Computed values

[r2SCAN with semicore states] amorphous In-Ga-Zn oxide (In:Ga:Zn = 5:1:6), O atom (bonded to 1 In and 3 Zn at 1.96 to 2.12 Å), defect-free, quenched sample 5 (remark: such values missed their lab check; a learned potential made the glass): quadrupole coupling C_Q of ¹⁷O = 2.09 MHz
[HSE06 on r2SCAN geometries] amorphous In-Ga-Zn oxide (In:Ga:Zn = 3:2:1), O atom (bonded to 2 In and 1 Ga; 3.15 Å from the defect) at interstitial H (charge -1; as H on metal; nearest metals Zn at 1.7 Å, In at 1.8 Å, In at 2.6 Å, In at 3.3 Å and Ga at 3.7 Å) (remark: such values missed their lab check; a learned potential made the glass; usually not the lowest form at this charge): quadrupole coupling C_Q of ¹⁷O = 6.10 MHz
[LAK on r2SCAN geometries] amorphous In-Ga oxide (In:Ga = 1:2), O atom (bonded to 3 In and 1 Ga at 1.98 to 2.25 Å), defect-free, quenched sample 3 (remark: such values missed their lab check; a learned potential made the glass): quadrupole coupling C_Q of ¹⁷O = -2.28 MHz
[HSE06 on r2SCAN geometries] indium zinc oxide (amorphous, 1 In per 2 Zn), O atom (bonded to 1 In and 3 Zn; 2.77 Å from the defect) at interstitial H (charge -1; as H on metal; nearest metals In at 1.9 Å, In at 2.0 Å, Zn at 2.8 Å, In at 2.9 Å and Zn at 3.1 Å) (remark: such values missed their lab check; a learned potential made the glass; usually not the lowest form at this charge): quadrupole coupling C_Q of ¹⁷O = -2.09 MHz
[LAK on r2SCAN geometries] gallium zinc oxide (amorphous, 2 Ga per 1 Zn), O atom (bonded to 2 Ga and 1 Zn at 1.81 to 2.04 Å), pristine structure from quench run 7 (remark: such values missed their lab check; a learned potential made the glass): quadrupole coupling C_Q of ¹⁷O = 5.11 MHz
[LAK on r2SCAN geometries] indium gallium oxide (amorphous, 1 In per 5 Ga), O atom (bonded to 3 Ga; 3.50 Å from the defect) at an O vacancy (charge +2; the missing O was bonded to 2 In and 2 Ga; nearest metals Ga at 1.7 Å, Ga at 2.2 Å, In at 2.5 Å, In at 2.9 Å and Ga at 3.1 Å) (remark: such values missed their lab check; a learned potential made the glass; includes a lasting rearrangement of the glass): quadrupole coupling C_Q of ¹⁷O = 4.44 MHz
[LAK on r2SCAN geometries] a-InGaZnO (In:Ga:Zn = 2:1:1), O atom (bonded to 2 In and 2 Ga; 2.31 Å from the defect) at interstitial H (charge +1; as a hydroxyl; nearest metals In at 2.5 Å, In at 2.5 Å, Ga at 2.5 Å, Ga at 2.5 Å and In at 2.9 Å) (remark: such values missed their lab check; a learned potential made the glass): quadrupole coupling C_Q of ¹⁷O = -3.02 MHz
[LAK on r2SCAN geometries] amorphous Ga-Zn oxide (Ga:Zn = 5:1), O atom (bonded to 2 Ga and 1 Zn; 2.31 Å from the defect) at interstitial H (charge -1; as a hydroxyl; nearest metals Ga at 2.3 Å, Ga at 2.3 Å, Zn at 3.0 Å, Ga at 3.0 Å and Ga at 3.1 Å) (remark: such values missed their lab check; a learned potential made the glass; the structure isn't a minimum in HSE06; metals trap two of the electrons): quadrupole coupling C_Q of ¹⁷O = 5.15 MHz
[LAK on r2SCAN geometries] amorphous Ga2O3, O atom (bonded to 2 Ga; 2.77 Å from the defect) at an O vacancy holding one H (charge +1; as H on metal; the missing O was bonded to 3 Ga; nearest metals Ga at 1.9 Å, Ga at 2.0 Å, Ga at 2.4 Å, Ga at 2.8 Å and Ga at 3.6 Å) (remark: such values missed their lab check; a learned potential made the glass; the sign means little, as η is near 1): quadrupole coupling C_Q of ¹⁷O = -4.35 MHz
[r2SCAN with semicore states] indium zinc oxide (amorphous, 1 In per 5 Zn), O atom (bonded to 1 In and 3 Zn at 1.98 to 2.17 Å), pristine structure from quench run 3 (remark: such values missed their lab check; a learned potential made the glass): quadrupole coupling C_Q of ¹⁷O = 1.31 MHz
[LAK on r2SCAN geometries] a-InGaZnO (In:Ga:Zn = 5:1:3), O atom (bonded to 2 In and 2 Zn; 3.07 Å from the defect) at an O vacancy (charge 0; the missing O was bonded to 2 In and 2 Zn; nearest metals Zn at 1.5 Å, In at 1.9 Å, In at 2.0 Å, Zn at 2.9 Å and Zn at 3.5 Å) (remark: such values missed their lab check; a learned potential made the glass; the structure isn't a minimum in HSE06): quadrupole coupling C_Q of ¹⁷O = 4.02 MHz
[r2SCAN] a-InGaZnO (In:Ga:Zn = 1:2:1), O atom (bonded to 2 Ga and 2 Zn; 3.13 Å from the defect) at interstitial H (charge -1; as a hydroxyl; nearest metals Zn at 2.3 Å, Zn at 2.4 Å, Zn at 2.6 Å, Ga at 2.8 Å and Ga at 3.5 Å) (remark: such values missed their lab check; a learned potential made the glass; metals trap two of the electrons, and in HSE06 such forms are almost never as stable as charge +1; includes a lasting rearrangement of the glass): quadrupole coupling C_Q of ¹⁷O = -3.78 MHz, field-gradient asymmetry η = 0.79